First-principles data

Task: estimate the PBEsol on r²SCAN+rVV10 geometries result for a free-standing (001) slab of polar orthorhombic (Pca21) ZrO₂ with 12 cation layers (P along [001], double-sided H₂O adsorption (2 per face) with 1 H⁺ removed at P+ and re-adsorbed at P−, all per 27 Å² cell) (remark: not checked against measurements; rough, as the bare film leaves this phase).
Answer: energy change from the bare film (per cell, taking up H2O, negative if favorable) -5.878 eV

Task: estimate the LDA result for wurtzite-type AlN with magnesium substituted on 16.7% and zirconium on 16.7% of the cation sites ((0001)-oriented film at +2% biaxial strain, single Al₃₂Mg₈Zr₈N₄₈ special quasirandom structure, monodomain) (remark: the same calculation in r2SCAN+rVV10 missed its lab check).
Answer: piezoelectric constant d33,f of a clamped film (along its normal) 20.40 pm/V

Task: estimate the harmonic transition-state theory on RPBE//rev-vdW-DF2 result for the reaction CNH2* → NH2* + C* on Si-terminated NbSi2(10-12).
Answer: log10 of the backward rate constant in s⁻¹ (300 °C, per site at unit coverages) -1.7

Task: estimate the rev-vdW-DF2 result for Ge_Si in CoSi₂(111) (Si termination, depth 1.5 Å) (remark: this method missed its lab check on pure metals; the thin clean slab is slightly more stable with its upper planes slid).
Answer: substitution energy (Ge taken from solid Ge, Si returned to solid Si) 0.71 eV and segregation energy (from the like site 6.1 Å deep, negative if this site is favored) 0.01 eV

Q: What does rev-vdW-DF2 give for CHOH* on Ru(101̄1) (remark: some starts fell apart, so it may be short-lived)?
A: The shortest bond from adsorbate C to surface Ru is 2.06 Å, the shortest bond from adsorbate O to surface Ru is 2.20 Å, the C-H bond length within the adsorbate is 1.10 Å, the C-O bond length within the adsorbate is 1.48 Å and the O-H bond length within the adsorbate is 0.98 Å.

Task: estimate the r²SCAN on r²SCAN+rVV10 geometries result for one CO molecule in hydrogenated amorphous silicon nitride (SiN:H) with 20% H (modelled as Si44N62H26) (at one cell's bottleneck, in a ring of 9 Si and 9 N atoms, centred 1.87 Å from the nearest atom of the undisturbed glass, closest contact C to H 1.84 Å) (remark: not checked against measurements; the glass is a bond-switching model; for the intact gas, which may also react with the glass).
Answer: barrier to permeation (highest point of the easiest path through the glass, relative to the free gas) 1.24 eV and barrier to diffusion (highest point of the easiest path through the glass, relative to the lowest site) 1.45 eV

Q: What does rev-vdW-DF2 give for an ordered monolayer of the phosphonic acid C10H6F17O3P (R-PO(OH)2 → RPO3H* + ½ H2, R = 1H,1H,2H,2H-perfluorodecyl) on clean molybdenum (110) surface (remark: not checked against measurements; a small difference, which magnifies errors)?
A: The reaction energy per added molecule (on going from 2.38 to 2.86 per nm², negative if favourable) is -3.8 eV and the reaction energy per added molecule (on going from 2.86 to 3.58 per nm², negative if favourable) is -3.4 eV.

Task: estimate the LDA result for polar orthorhombic (Pca2_1) Hf₀.₅Zr₀.₅O₂, Y on 3.12% of cation sites, Gd on 3.12% of cation sites, compensating O vacancies on 1.56% of O sites (cell and ions relaxed to zero stress, single Hf₁₅Zr₁₅YGdO₆₃ SQS cell, single-domain state, 1 along the long axis, 3 along P measured from the fluorite phase) (remark: not checked against measurements).
Answer: elastic constant C11 394 GPa, elastic constant C22 386 GPa, elastic constant C33 375 GPa, elastic constant C23 132 GPa, elastic constant C13 131 GPa and elastic constant C12 164 GPa

Q: What does r²SCAN+rVV10//rev-vdW-DF2 give for atomic fluorine adsorbed on Al-terminated Al₃Ti(110) (remark: the same calculation in rev-vdW-DF2 missed its lab check on binding energies)?
A: The harmonic free energy of adsorption at 10 Pa (200 °C) is -4.24 eV, the harmonic free energy of adsorption at 10 Pa (300 °C) is -4.03 eV and the harmonic free energy of adsorption at 10 Pa (400 °C) is -3.82 eV.

Q: What does r2SCAN give for tetragonal TaRu (r²SCAN geometry) (remark: the lattice has imaginary phonons at 295 K in one or more functionals)?
A: The ballistic conductance per area (across the (001) plane) is 1.36 ×10¹⁵ S/m², the ballistic conductance per area (across the (100) plane) is 1.08 ×10¹⁵ S/m², the ballistic conductance per area (across the (110) plane) is 1.10 ×10¹⁵ S/m², the ballistic conductance per area (across the (101) plane) is 1.29 ×10¹⁵ S/m² and the ballistic conductance per area (across the (111) plane) is 1.26 ×10¹⁵ S/m².

Task: estimate the HSE06 result for Zn on Si's site in beta-Si3N4 (space group P63/m) (charge 0, spin 1, about Cs symmetry, nucleus: Zn with 4 N at 1.89 to 1.99 Å, part of the defect, 1.95 Å from the atom with the most spin) (remark: the sign means little, as η is near 1).
Answer: quadrupole coupling eQVzz/h of ⁶⁷Zn 19.1 MHz and field-gradient asymmetry η 0.97

Task: estimate the optB88-vdW//rev-vdW-DF2 result for the reaction Al(CH3)(Cp)* → Al(Cp)* + CH3* on Al/Ir-terminated IrAl(110) (remark: the same calculation in rev-vdW-DF2 missed its lab check).
Answer: activation barrier from the adsorbed reactant 1.45 eV

Task: estimate the rev-vdW-DF2 result for Ta(NH₃)Br₃ adsorbed on the N-terminated (101̄1) surface of ε-TaN (remark: this method missed its lab check; some starts fell apart, so it may be short-lived).
Answer: formation energy (against Ta(s), HBr(g), NH3(g) and H2(g)) -7.13 eV

Q: What does r2SCAN give for an In atom (bonded to 5 O; 2.85 Å from the defect) at interstitial H (charge +1; as a hydroxyl; nearest metals Zn at 2.3 Å, Ga at 2.4 Å, Zn at 2.7 Å, In at 2.8 Å and Ga at 2.9 Å) in In-Ga-Zn oxide (amorphous, 3:1:2 metal atomic ratio) (remark: not checked against measurements; a learned potential made the glass; without the cell's charged background, about 0.2 eV higher per unit of positive charge; with the core hole its sign may differ)?
A: The initial-state In 1s binding-energy shift (relative to its element's mean in the defect-free film) is 0.12 eV and the initial-state In 1s binding-energy shift (relative to the same atom without the defect) is 0.02 eV.

Task: estimate the ωB97M-V//PBE0-D3(BJ) result for the gas-phase reaction Ta(OMe)5 + H2S → Ta(OMe)4(SH) + MeOH (remark: not checked against measurements; the saddle lies below the separated products; the barrier from the reactants' complex may be much higher).
Answer: activation enthalpy at 298 K (one step, from separated reactants) 7.6 kJ/mol, Gibbs energy of activation at 298 K and 1 bar (one step, from separated reactants) 56 kJ/mol, Gibbs energy of activation at 500 K and 1 bar (one step, from separated reactants) 89 kJ/mol and Gibbs energy of activation at 700 K and 1 bar (one step, from separated reactants) 122 kJ/mol

Task: estimate the HSE06 + Boltzmann transport with a constant relaxation time result for Zr₃As₂ (zirconium arsenide) (space group Pnma, #62) (r2SCAN-relaxed structure, b < c < a) (remark: the same calculation in r2SCAN missed its lab check on Hall coefficients for a constant mean free path; a component's sign depends on the scattering that is assumed).
Answer: ordinary weak-field Hall coefficient at 295 K (negative if electron-like) (field along a) -7.33 ×10⁻¹⁰ m³/C, ordinary weak-field Hall coefficient at 295 K (negative if electron-like) (field along b) -38.8 ×10⁻¹⁰ m³/C, ordinary weak-field Hall coefficient at 295 K (negative if electron-like) (field along c) 4.98 ×10⁻¹⁰ m³/C and ordinary weak-field Hall coefficient at 295 K (negative if electron-like) (averaged over directions) -13.7 ×10⁻¹⁰ m³/C

Task: estimate the transition-state theory on rev-vdW-DF2//r²SCAN+rVV10 result for the reaction O-H* + MoO2Cl2 → O-MoO2Cl* + HCl at a full inhibitor layer of CF3COOH (bound by CF3COOH + OH* → C2O2F3* + H2O; 3.4 per nm²) on non-crystalline SiO₂ with 4.1 surface OH groups per square nanometer (in-plane cell area 1.45 nm², pressure of the gas 10 Pa) (remark: not checked against measurements; one patch of a glass that a learned potential made; the slab has a lower form; with estimated vibrations).
Answer: log10 of the net rate per site in s⁻¹, ignoring competing reactions (250 °C) -11.9, log10 of the net rate per site in s⁻¹, ignoring competing reactions (400 °C) -9.4 and log10 of the net rate per site in s⁻¹, ignoring competing reactions (550 °C) -7.9

Q: What does HSE06 on r²SCAN+rVV10 geometries give for polar Pca2₁ HfO₂ containing Ca on 3.12% of cation sites together with compensating O-site vacancies on 1.56% of O sites ((001) thin film, -3% epitaxial strain, one Hf₃₁CaO₆₃ SQS supercell, lowest unconstrained path found for ferroelectric switching of 32 f.u.) (remark: not checked against measurements; the path passes a structure below both polar states)?
A: The switching barrier is 27.3 meV per formula unit.

Q: What does r²SCAN molecular dynamics give for one impact of a neutral 15 eV Ar atom on bare W(110) (incident along the normal, aimed at a point 0.1 Å from the highest W atom, on a line that passes 0.10 Å from W at the top and 1.48 Å from W 2.1 Å below the top, slab at 0 K, depths below the host's highest atom, negative above it) (remark: one trajectory, not a mean)?
A: The kinetic energy of the projectile (at 1.3 fs) is 15.02 eV, the kinetic energy of the projectile (at 8.9 fs) is 15.00 eV, the kinetic energy of the projectile (at 16.6 fs) is 14.90 eV, the kinetic energy of the projectile (at 24.3 fs) is 14.08 eV, the kinetic energy of the projectile (at 34.8 fs) is 2.19 eV and the kinetic energy of the projectile (at 36.4 fs) is 0.41 eV.

Q: What does r2SCAN give for Be incorporated on the Hf sublattice in m-HfO₂ (net magnetization 0 μB (q = 0), 1 μB (q = -1), metastable geometry for q = -1) (remark: it has rearranged away from the named sites; the same atoms are lower as another defect; one charge is never the lowest (negative U); such values missed their lab check)?
A: The relaxation energy (charge -1, from the geometry of charge 0) is 3.79 eV.

Task: estimate the r2SCAN result for the B-H pair (B_Ga–Hᵢ) in zinc-blende GaAs (space group F4̄3m, #216) (charge -1, atom: As with 3 Ga at 2.41 to 2.42 Å, 2.2 Å from the defect).
Answer: Bader charge of As (ground state) -0.58 e and change in the Bader charge of As (from the perfect crystal) 0.09 e

Q: What does HSE06 give for the La-Pd-Al compound LaPd₂Al₂ (space group P4/nmm, #129) (r²SCAN geometry)?
A: The product ρλ of resistivity and mean free path (constant mean free path, along a) is 9.55 ×10⁻¹⁶ Ω m², the product ρλ of resistivity and mean free path (constant mean free path, along c) is 37.8 ×10⁻¹⁶ Ω m² and the product ρλ of resistivity and mean free path (constant mean free path, from the conductivity's mean over directions) is 12.7 ×10⁻¹⁶ Ω m².

Task: estimate the r2SCAN result for an intrinsic stacking fault (ISF) on the (111) plane of random zincblende CdTe₀.₅Se₀.₅ (neglecting segregation) (remark: this method missed its lab check).
Answer: fault energy 4.2 mJ/m²

Q: What does ωB97X-D3(BJ) give for the gas-phase complex of MoO₂Br₂ with C₆H₅OH prior to their reaction to form MoO(OC₆H₅)(OH)Br₂ (singlet; second reactant: a molecular model of a phenolic hydroxyl; surface modeled: an oxidised carbon mask, or a resist)?
A: The H-O distance (bond that the reaction breaks) is 0.97 Å, the H-O Mayer bond order (bond that the reaction breaks) is 0.93, the Mo-O distance (bond that the reaction forms) is 2.59 Å, the Mo-O Mayer bond order (bond that the reaction forms) is 0.17, the H-O distance (bond that the reaction forms) is 2.46 Å and the H-O Mayer bond order (bond that the reaction forms) is 0.00.